Simulation summary

When H2 adsorbed on clean Rh(111) surface (in-plane cell area 0.99 nm²) is calculated with transition-state theory on rev-vdW-DF2//r²SCAN+rVV10 (remark: this method missed its lab check on desorption; its electronic state is in doubt; r2SCAN+rVV10's magnetism here may be an artefact; the adsorbed molecule has a nearly broken bond), the Arrhenius activation energy of molecular desorption (250 °C) is 0.41 eV, the log10 of the rate constant of molecular desorption in s⁻¹ (150 °C) is 9.2, the log10 of the rate constant of molecular desorption in s⁻¹ (250 °C) is 10.2, the log10 of the rate constant of molecular desorption in s⁻¹ (350 °C) is 10.8 and the log10 of the rate constant of molecular desorption in s⁻¹ (450 °C) is 11.2.
We ran r²SCAN+rVV10 on the reaction O-H* + MoO2Cl2 → O-MoO2Cl* + HCl at a full inhibitor layer of trimethoxy(propyl)silane (bound by Si(nPr)(OMe)3 + H* → SiC5H13O2* + CH4O; 2.3 per nm²), less one molecule per cell, on hydroxylated monoclinic ZrO2(-111), with 4.5 bridging OH per nm² (1.33 nm² cell) (remark: not checked against measurements) and found that its reaction energy (from the separated reactants to the adsorbed products) is -2.39 eV and its reaction energy (from the separated reactants to the separated products) is -1.90 eV.
We ran ωB97X-D3(BJ) on gaseous GeCl2(NMe2)2 (name: dichlorobis(dimethylamino)germane) and found that its Hirshfeld charge on the Ge atom is 0.48 e, its Hirshfeld charge on each Cl atom is -0.16 e and its Hirshfeld charge on each dimethylamido ligand is -0.08 e.
When C interstitial migration in Ni₂Si (Pnma) (along [010], the fastest diffusion direction, p(CH₄) = p(H₂) = 1 bar, assuming a dilute solution and no compound formation) is calculated with r²SCAN + harmonic transition-state theory (remark: not checked against measurements), the log10 of the permeability in atoms/(m s) (100 °C) is -35.5, the log10 of the permeability in atoms/(m s) (400 °C) is -7.5 and the log10 of the permeability in atoms/(m s) (800 °C) is 5.8.
We ran r²SCAN+rVV10 on the reaction Si-O + HCl → Si-Cl + H-O of one molecule with one Si-O bond in Si₃₀C₁₀O₅₅H₃₀ model of organosilicate glass (SiCOH) with a methyl-to-silicon ratio of 1:3 (one representative site, d(Si–O) = 1.62 Å, ∠Si–O–Si = 137°, attacked Si bound to 4 O, leaving O to 2 Si) (remark: barely checked against measurements; the glass is a bond-switching model; probably about 0.2 eV too low, to judge by coupled cluster on molecules; the highest of 2 saddles; a higher saddle may lie on the way) and found that its transition-state energy (relative to the free gas and the empty glass) is 1.29 eV and its activation barrier (from the molecule's lowest state beside the bond) is 1.48 eV.
When the gas-phase dissociation SiMe2(OtBu)⁺ → SiMe(OtBu)⁺ + CH3 is calculated with ωB97M-V//ωB97X-D3(BJ) (remark: not checked against measurements), the dissociation energy at 0 K is 4.10 eV.
When atomic H adsorbed on bare Si0.5Ge0.5(100), with buckled dimers (p(2×2)) (0.82 adsorbates per nm²) is calculated with rev-vdW-DF2//r²SCAN+rVV10 (remark: the same calculation in r2SCAN+rVV10 missed its lab check; one random arrangement of the alloy), the adsorption energy (negative if bound) is -2.91 eV and the adsorption energy (against half a free H2 molecule) is -0.49 eV.
We ran HSE06-D3(BJ) on r²SCAN+rVV10 geometries on a parallel bilayer of ZrS2 on GaSe in AbbA CaB stacking (sites lettered from the bottom, anions in capitals, strained to a common lattice) (remark: not checked against measurements; sensitive to the layer spacing, which this method didn't relax) and found that its energy relative to AbbA BcA stacking is 16.60 meV per unit cell.